First-principles data

* β-Si3N4 (P63/m), C on Si's site next to interstitial H, charge 0, spin 1/2, about Cs symmetry, nucleus: N with 1 C at 1.47 Å and 2 Si at 1.77 to 1.80 Å, 1.47 Å from the atom with the most spin, mean of 2 alike: r²SCAN on HSE06 geometries (remark: this charge is never the stable one; the sign means little, as η is near 1) ¹⁴N NQCC -3.57 MHz
* aqueous cleavage of the Si-F bond of Si(OSiH3)3-F (a cluster model of fluorinated SiO2) by acid hydrolysis with H3O⁺, 3 additional explicit water molecules, 1 M etchant, associative mechanism: ωB97M-V/C-PCM//B3LYP-D4 (remark: this method missed its lab check; probably too high, as the hydronium must stay beside the bond) overall free-energy barrier ΔG‡ (25 °C, largest climb from the reactants or any earlier minimum) 120.4 kJ mol⁻¹, log10 of the Eyring rate constant per bond (s⁻¹) at 25 °C and 1 M etchant -8.3
* Sc-doped layered hexagonal GaN (25% of cation sites, layers held flat), in-plane cell vectors of the wurtzite phase's (0001) plane scaled by +2% biaxial strain, one special quasi-random Ga36Sc12N48 cell: r²SCAN (remark: the same calculation in HSE06 missed its lab check) computed bandgap (counting any defect levels) 2.18 eV
* an O vacancy near the interface of amorphous ZrO2 on amorphous Al2O3, 0.1 Å into the amorphous Al2O3 from interface 1, total charge +1, reaction: H in the O vacancy → the vacancy + H on a nearby anion: r²SCAN (remark: one path at one site in one model; an end point may not be fully relaxed; not checked against measurements) backward barrier 0.60 eV
* amorphous InGaZnO_x (In/Ga/Zn molar ratio 2/1/1), Ga atom (bonded to 5 O; 3.19 Å from the defect) at interstitial H (charge -1; as H on metal; nearest metals In at 1.9 Å, In at 2.0 Å, Ga at 3.2 Å, Ga at 3.3 Å and In at 3.3 Å): HSE06 on r²SCAN geometries (remark: such values missed their lab check; a learned potential made the glass; usually not the lowest form at this charge) gallium-71 quadrupolar coupling C_Q 9.3 MHz
* gaseous Nb(NH2)3⁻, quartet, anion of: triamidoniobium: r²SCAN-D4//ωB97X-D3(BJ) (remark: a ground state's spin is unsure) doublet–quartet electronic energy gap (ED − EQ) 0.02 eV
* the reaction Ru(CO)4* → Ru(CO)3* + CO* on Ru(0001) precovered with 3.9 H per nm², 1.02 nm² cell: rev-vdW-DF2 (remark: this method missed its lab check on clean surfaces' barriers; the search may have missed a lower arrangement of the layer; an earlier saddle may be higher; the clean surface's value is doubtful) change in transition-state energy from the clean surface, with both energies relative to the gas 0.13 eV
* TaI5 bound to hydroxylated α-Al2O3(0001), areal density of bridging OH 15.3/nm², not dissociated, surface concentration 0.73E14 cm-2: rev-vdW-DF2//r²SCAN+rVV10 (remark: not checked against measurements; a bond of the surface opens) adsorbate binding energy Eb (more negative = stronger binding) -1.40 eV
* a-InGaZnO4 model prepared by cooling at 3 K/ps, Ga atom (bonded to 4 O; 3.17 Å from the defect) at an O vacancy holding two H (charge 0; as two H on metals; the missing O was bonded to 1 In, 1 Ga and 2 Zn; nearest metals Ga at 1.9 Å, Zn at 2.2 Å, In at 2.4 Å, Zn at 2.5 Å and Ga at 3.5 Å): HSE06 on r²SCAN geometries (remark: such values missed their lab check; a learned potential made the glass) gallium-71 quadrupolar coupling C_Q 13.8 MHz
* amorphous InGaZnO_x (In/Ga/Zn molar ratio 1/2/1), Ga atom (bonded to 5 O; to 4 O without the defect; 2.45 Å from the defect) at interstitial H (charge +1; as a hydroxyl; nearest metals Ga at 2.4 Å, Ga at 2.4 Å, Ga at 2.7 Å, Ga at 2.8 Å and Ga at 3.2 Å): r²SCAN (remark: not checked against measurements; a learned potential made the glass; includes a lasting rearrangement of the glass; without the cell's charged background, about 0.2 eV higher per unit of positive charge; with the core hole its sign may differ) Ga 1s BE shift (initial state only) vs. mean Ga BE of the defect-free film -0.16 eV, initial-state Ga 1s core-level shift (CLS) from the same atom's binding energy in the pristine structure 0.01 eV
* non-crystalline SiO2 with 4.1 surface OH groups per square nanometer, reaction O-H* + Ru(tmm)(CO)3 → O-Ru(CO)3(tmm·H)* (Ru(tmm)(CO)3 = tricarbonyl(trimethylenemethane)ruthenium) at a full inhibitor layer of pivalic acid (bound by tBuCOOH + OH* → C5H9O2* + H2O; 2.8 per nm²), less one molecule per cell,, at a gas pressure of 10 Pa, in a 1.45 nm² simulation cell: transition-state theory on r²SCAN+rVV10 (remark: not checked against measurements; an unconfirmed saddle; one patch of a glass that a learned potential made; the slab has a lower form; with estimated vibrations) Arrhenius parameter Ea for the rate constant from the adsorbed state at 250 °C 1.52 eV, log10 A (s⁻¹), reaction from the adsorbed state, 250 °C 12.8, base-10 logarithm of the unimolecular rate constant from the adsorbed state in s⁻¹ at 250 °C -1.8, common logarithm of the rate coefficient for the reverse process (per second) at 250 °C 1.2, base-10 logarithm of the per-site forward rate in s⁻¹ at 250 °C, assuming no reverse reaction -9.4
* the aqueous cleavage of the Si-C bond of Si(OSiH3)(OH)2-CH3 (a cluster model of a low-k organosilicate) by HF, 3 further explicit waters, etchant at 1 mol/L, an alternative to the lowest path found, associative path: LC-ωPBE-D3(BJ)/SMD//B3LYP-D4 (remark: this method missed its lab check) overall free-energy barrier ΔG‡ (25 °C, largest climb from the reactants or any earlier minimum) 167.8 kJ mol⁻¹
* gaseous InCl(NEt2), name: chloro(diethylamido)indium: ωB97M-V//ωB97X-D3(BJ) anion relaxation energy (E_relaxed − E_neutral geometry) -1.01 eV
* the gas-phase dissociative ionization e⁻ + RuOBr4 → RuOBr3 + Br⁺ + 2 e⁻: B2GP-PLYP-D3(BJ)//ωB97X-D3(BJ) (remark: not checked against measurements) thermochemical onset at 0 K 13.23 eV
* wurtzite Al0.67Sc0.33N with Y on 8.33% of the cation sites, (0001) film at -3% biaxial strain, one quasi-random Al28Sc16Y4N48 cell: r²SCAN+rVV10 (remark: this method missed its lab check) electronic dielectric constant in the basal plane 5.22, electronic contribution-only relative permittivity ε∞,33, 3 ∥ c 5.34
* gas-phase reaction Al(CH3)2I → Al(CH3) + CH3I: optB88-vdW//PBE0-D3(BJ) (remark: not checked against measurements) ΔHr(T = 298 K) 295.9 kJ mol⁻¹
* In-Zn-O in the amorphous phase (In:Zn at. ratio 5:1), In atom (bonded to 5 O; 3.98 Å from the defect) at an O vacancy (charge 0; the missing O was bonded to 3 In; nearest metals In at 1.9 Å, In at 2.5 Å, In at 2.5 Å, In at 3.1 Å and In at 3.3 Å): r²SCAN (remark: not checked against measurements; a learned potential made the glass; it may ionize in a larger cell; with the core hole its sign may differ) In 1s BE shift (initial state only) vs. mean In BE of the defect-free film 0.30 eV, initial-state In 1s core-level shift (CLS) from the same atom's binding energy in the pristine structure 0.03 eV
* clean C54-TiSi2(001) slab, surface Ti atom (bonded to 6 Si, and to N of the adsorbate; 0.1 Å below the adsorbate-free surface's top heavy atom) beside intact adsorbed N2, adsorbed at an areal density of 0.64/nm²: RPBE ΔSCF on r²SCAN+rVV10 geometries (remark: its lab check passed, but had no case like this; the thin slab distorts; the surface is metastable, as it has a lower form; its calibration, in a metal, may not carry over; a bond of the surface opens) EB(Ti 2p3/2) (EF = 0, calibrated to one experimental line) 453.82 eV
* monoclinic HfO2, Al incorporated on the Hf sublattice, charge 0, spin 1/2, about C1 symmetry, nucleus: Hf with 7 O at 2.04 to 2.29 Å, 2.29 Å from the atom with the most spin: PBEsol on HSE06 geometries (remark: a lower, rearranged state exists; the isotropic part lacks core polarization) isotropic hyperfine coupling constant of ¹⁷⁷Hf -12.3 MHz, b(¹⁷⁷Hf) in A∥ = a + 2b -0.48 MHz
* aqueous half-reaction [Ir(NH3)(H2O)5]⁴⁺ + e⁻ ⇌ [Ir(NH3)(H2O)5]³⁺: LC-ωPBE-D3(BJ)/SMD//B3LYP-D4 with no outer waters and a literature proton hydration energy (remark: the same calculation in ωB97M-V/SMD missed its lab check; the method's mean absolute error on like measurements is 0.44 V) E°_red (vs. SHE) 2.99 V
* H-covered Si(001)-2×1, band of the rock of SiH2 bonded to two Si (the lower in wavenumber of 2 such; one mode per cell) at the reacting site before the step H* + H* → H2(g) (with both atoms from the first of two neighbouring top atoms that aren't dimerised (SiH-H and SiH-H); each site atom also has an outer H), 2.4 nm² cell: GGA-PBEsol (remark: not checked against measurements; less sure, as it couples to atoms that were held) IR intensity per cell with the field normal to the surface 0.0 km/mol
* gaseous In(SH), name: (sulfanyl)indium: B2GP-PLYP-D3(BJ)//ωB97X-D3(BJ) (remark: not checked against measurements) IE_v 8.50 eV, adiabatic ionization potential 8.51 eV, vertical electron affinity EA_v 0.33 eV, adiabatic EA 0.42 eV, vertical detachment energy of the anion 0.43 eV
* La2Si2O7 glass, reaction Si-O + H2O → Si-OH + H-O of one molecule with one Si-O bond, at a representative 1.64 Å Si–O bond, with the attacked Si coordinated by 4 O, and the leaving O by 1 Si and 2 La at 95° and 118° to that bond: rev-vdW-DF2 on r²SCAN+rVV10 geometries (remark: the same calculation in r2SCAN+rVV10 missed its lab check on reaction energies; a learned potential made the glass; other bonds change too; the search is unsure in glasses with a metal) product-state energy with the free molecule plus empty glass as the zero of energy (negative = more stable) 0.16 eV
* O3 adsorbed on bare TiN(100), coverage 0.86 per nm², intact: r²SCAN+rVV10 (remark: this method missed its lab check; at best metastable, as a reacted form is lower in r2SCAN+rVV10) adsorbate binding energy Eb (more negative = stronger binding) -4.98 eV
* the reaction CCHC* → CHC* + C* on Rh(111): RPBE//rev-vdW-DF2 (remark: not checked against measurements) energy change of the surface reaction, each species adsorbed on its own 0.07 eV
* Cu (Fm-3m, no. 225), suspended (111)-oriented film, 0.21 nm in thickness,, thickness of 1 atomic plane: r²SCAN density of states at the Fermi level 0.262 states/(eV atom)
* oxygen vacancy in amorphous In–Ga–Zn–O (In:Ga:Zn = 1:3:2), averaged over samples, Fermi level at EC, chemical potential from ½O2: DD-PBE0 (remark: a learned potential made the glass; not checked against measurements) formation energy of the most favorable site in the +2 charge state 3.77 eV, formation energy of the most favorable site in the 0 charge state 2.64 eV
* an isolated pair of neutral Kr and Hf atoms, lowest electronic state found, classical scattering by the repulsive part of the potential, by centre-of-mass energy: scalar-relativistic r²SCAN (remark: not checked against measurements) elastic momentum-transfer cross section Qm at 100 eV 5.10 Å², elastic momentum-transfer cross section Qm at 300 eV 3.18 Å², elastic momentum-transfer cross section Qm at 1000 eV 1.76 Å², elastic momentum-transfer cross section Qm at 3000 eV 0.982 Å²
* RuAl (Pm-3m), Ni on Ru's site, rich limits set by the pure elements or spontaneous vacancies, ignoring other compounds: PBEsol on r²SCAN geometries (remark: not checked against measurements) defect formation energy of dissolved Ni, Ru-rich chemical potentials, bulk Ni reference -0.32 eV, defect formation energy of dissolved Ni, Al-rich chemical potentials, bulk Ni reference -1.57 eV
* amorphous InGaZnO_x (In/Ga/Zn molar ratio 4/2/3), O atom (bonded to 3 In and 1 Ga; 2.94 Å from the defect) at an O vacancy holding two H (charge +2; as one H on metal and a hydroxyl; the missing O was bonded to 3 In; nearest metals In at 2.0 Å, In at 2.2 Å, In at 2.2 Å, Ga at 3.0 Å and Zn at 3.1 Å): LAK on r²SCAN geometries (remark: such values missed their lab check; a learned potential made the glass) ¹⁷O quadrupolar coupling constant C_Q 2.36 MHz
* gas-phase dissociative electron attachment e⁻ + SiMe2(iBu) → SiMe2 + iBu⁻: B2GP-PLYP-D3(BJ)//ωB97X-D3(BJ) (remark: not checked against measurements) thermochemical onset at 0 K 2.60 eV
* an extra Ru atom in amorphous Nb2O5, charge +3, Fermi level at mid-gap, mean over cells' lowest sites: HSE06 on r²SCAN geometries (remark: not checked against measurements; a learned potential made the glass; the glass settled further in some cells) E_sol (ref. free Ru atom) -6.52 eV